Calculated properties

Q: What does r²SCAN give for Cr substituting for Mn in Nb6MnAl (Pm-3) (1 in 4)?
A: The near-Fermi-level density of states (DOS, window half-width ≈ 0.4 eV) is 0.748 states/eV per atom.

Q: What does PBEsol give for substitutional Cd on the In site (9-fold site) in Ag1 In5 (I4/mcm) (sublattice concentration 1/20)?
A: The near-Fermi-level density of states (DOS, window half-width ≈ 0.4 eV) is 0.358 states/eV per atom.

Task: estimate the LDA result for Cr2 Ni13 (P-1).
Answer: near-Fermi-level density of states (DOS, window half-width ≈ 0.4 eV) 1.563 states/eV per atom

Q: What does HSE06 give for substitutional Pb on the Al site in G-phase MnAl12 (sublattice concentration 1/24)?
A: The near-Fermi-level density of states (DOS, window half-width ≈ 0.4 eV) is 0.244 states/eV per atom.

Task: estimate the GAM result for Sr1 Zn2 (P63/mmc).
Answer: near-Fermi-level density of states (DOS, window half-width ≈ 0.4 eV) 0.548 states/eV per atom

Q: What does r2SCAN+SOC give for In2Se (P63/mmc)?
A: The near-Fermi-level density of states (DOS, window half-width ≈ 0.4 eV) is 0.275 states/eV per atom.

Task: estimate the HSE06 result for substitutional Cd in α-bismuth (sublattice concentration 1/32).
Answer: near-Fermi-level density of states (DOS, window half-width ≈ 0.4 eV) 0.223 states/eV per atom

Task: estimate the BEEF-vdW result for Y2Zr2N3 (P-1).
Answer: near-Fermi-level density of states (DOS, window half-width ≈ 0.4 eV) 0.396 states/eV per atom